VPtTe4 (space group P2/m), +3% biaxial strain in the (100) plane | r2SCAN+rVV10 | net spin moment 0.32 Bohr magnetons per atom
CrMn2ScN (space group P4/mmm) | LDA (remark: doubtful) | net spin moment 0.53 Bohr magnetons per atom
GdOs4B4 (space group P42/n) | PBE+U | net spin moment 0.00 Bohr magnetons per atom
IrCoAl2 (space group P4/mmm), +2% uniaxial strain along [110] | WC | net spin moment 0.05 Bohr magnetons per atom
FeCo3PtNi3 (space group Pmm2), +2.4% uniaxial strain along [010] | PBE | net spin moment 1.27 Bohr magnetons per atom
tetragonal Sr2NiMoO6 | PBE0 (remark: not the ground state) | net spin moment 0.20 Bohr magnetons per atom
MnNiP (space group P-62m) | PBE | net spin moment 0.78 Bohr magnetons per atom
VHfS2Se2, 2D sheet | PBE | net spin moment 0.18 Bohr magnetons per atom
Zr2Mn12GaSn11 (space group P-6m2) | PBE | net spin moment 0.99 Bohr magnetons per atom
MnFePtNi (space group Pmmm) | revPBE (remark: not the ground state) | net spin moment 1.57 Bohr magnetons per atom
LaBi2FeO6 (space group R3) | LDA | net spin moment 0.50 Bohr magnetons per atom
Cs2Co3SnF12 (space group R-3m) | r2SCAN | net spin moment 0.17 Bohr magnetons per atom